DFT results

Mg3Zn2S3Se2 in R3m; AM05; volume: 22.7 Å³ per atom
NaTaOCl4 in C2, #5, (100) plane strained biaxially by -1.6%; HSE06+D3(BJ); calculated smallest direct gap: 4.064 eV; energy relative to the unstrained cell: 4.002 meV/atom; mean in-plane stress, positive in tension: -2.152 GPa
intermetallic PdIn3Zn4 in P4/mmm, #123; WC; density of states within about 0.2 eV of the Fermi level: 0.328 states/eV per atom
K3F2Br in Immm, +1.5% uniaxial strain along [100]; r²SCAN (remark: without LO-TO splitting); highest zone-center phonon: 234 cm⁻¹